DFT (r2SCAN) run on excess Ti atom in non-crystalline LaAlO₃, in charge state +1, mean value across supercells (remark: not checked against measurements; a learned potential made the glass; charge or spin leaves the guest in some cells; an electronic state is unsure) finished: barrier to migrate 10 Å from its lowest site = 2.97 eV
DD-PBE0 on r2SCAN geometries run on Sc interstitial in carbon-doped oxide (SiCOH) with CH3:Si = 2:3, in charge state +1, mean value across supercells (remark: not checked against measurements; the glass is a bond-switching model; charge or spin leaves the guest in some cells; an electronic state is unsure; a saddle is unconfirmed; a lower path may be missing) finished: barrier to migrate 10 Å from its lowest site = 4.42 eV
DD-PBE0 on r2SCAN geometries run on extra magnesium atom in H-free silicon oxycarbide glass containing 9% C, in charge state 0, mean value across supercells (remark: not checked against measurements; the glass is a bond-switching model; a lower path may be missing) finished: barrier to migrate 10 Å from its lowest site = 3.09 eV
DD-PBE0 on r2SCAN geometries run on excess Au atom in non-crystalline Si₂N₂O, in charge state 0, mean value across supercells (remark: not checked against measurements; a learned potential made the glass; charge or spin leaves the guest in some cells; a lower path may be missing) finished: barrier to migrate 10 Å from its lowest site = 2.33 eV
PBEsol on r2SCAN geometries run on interstitial Mo atom in a-SiOₓ (x = 1.75), in charge state +1, mean value across supercells (remark: not checked against measurements; the glass is a bond-switching model) finished: barrier to migrate 10 Å from its lowest site = 1.19 eV
DD-PBE0 on r2SCAN geometries run on an extra Ni atom in amorphous Al3O3N, charge +1, mean over cells (remark: not checked against measurements; a learned potential made the glass; a lower path may be missing; the glass settles at the lowest site, which raises the barrier) finished: barrier to migrate 10 Å from its lowest site = 2.07 eV
r2SCAN+rVV10 on r2SCAN geometries run on excess Ge atom in non-crystalline Ta₂O₅, in charge state +4, mean value across supercells (remark: not checked against measurements; a learned potential made the glass; a lower path may be missing) finished: barrier to migrate 10 Å from its lowest site = 2.81 eV
DFT (r2SCAN) run on excess Ru atom in non-crystalline La₂Hf₂O₇, in charge state 0, mean value across supercells (remark: not checked against measurements; a learned potential made the glass) finished: barrier to migrate 10 Å from its lowest site = 2.46 eV
DD-PBE0 on r2SCAN geometries run on an extra Mg atom in hydrogenated amorphous carbon (a-C:H) with 36% H, charge 0, mean over cells (remark: not checked against measurements; the glass is a bond-switching model; a lower path may be missing; the glass settles at the lowest site, which raises the barrier) finished: barrier to migrate 10 Å from its lowest site = 2.19 eV
PBEsol on r2SCAN geometries run on excess Rh atom in non-crystalline MgAl₂O₄, in charge state 0, mean value across supercells (remark: not checked against measurements; a learned potential made the glass; a lower path may be missing) finished: barrier to migrate 10 Å from its lowest site = 2.14 eV
r2SCAN+rVV10 on r2SCAN geometries run on an extra W atom in amorphous Ta3N5, charge +6, mean over cells (remark: not checked against measurements; a learned potential made the glass; a saddle is unconfirmed; a lower path may be missing; the glass settles at the lowest site, which raises the barrier) finished: barrier to migrate 10 Å from its lowest site = 8.35 eV
DD-PBE0 on r2SCAN geometries run on single Ge impurity in phosphosilicate glass at 1 P : 8 Si, in charge state 0, mean value across supercells (remark: not checked against measurements; the glass is a bond-switching model; a lower path may be missing) finished: barrier to migrate 10 Å from its lowest site = 2.67 eV
r2SCAN+rVV10 on r2SCAN geometries run on an extra Ir atom in amorphous CaMgSi2O6, charge +1, mean over cells (remark: not checked against measurements; a learned potential made the glass) finished: barrier to migrate 10 Å from its lowest site = 3.11 eV
DD-PBE0 on r2SCAN geometries run on excess Co atom in non-crystalline Al₂SiO₅, in charge state 0, mean value across supercells (remark: not checked against measurements; a learned potential made the glass; an electronic state is unsure) finished: barrier to migrate 10 Å from its lowest site = 1.43 eV
DFT (r2SCAN) run on isolated Rh atom dissolved interstitially in an amorphous Si-rich SiN:H dielectric (H atomic fraction 13%), in charge state 0, mean value across supercells (remark: not checked against measurements; the glass is a bond-switching model) finished: barrier to migrate 10 Å from its lowest site = 2.72 eV
r2SCAN+rVV10 on r2SCAN geometries run on Ag interstitial in a-SiBCN with 8% H, in charge state +1, mean value across supercells (remark: not checked against measurements; the glass is a bond-switching model; the guest binds to a flaw of the glass in some cells; the glass settles at the lowest site, which raises the barrier) finished: barrier to migrate 10 Å from its lowest site = 1.55 eV
DD-PBE0 on r2SCAN geometries run on excess Ta atom in non-crystalline SiO₂, in charge state +1, mean value across supercells (remark: the same calculation in r2SCAN missed its lab check; a learned potential made the glass; a lower path may be missing; an electronic state is unsure) finished: barrier to migrate 10 Å from its lowest site = 3.64 eV
HSE06 on r2SCAN geometries run on an extra Co atom in amorphous TeO2, charge 0, mean over cells (remark: not checked against measurements; a learned potential made the glass) finished: barrier to migrate 10 Å from its lowest site = 2.18 eV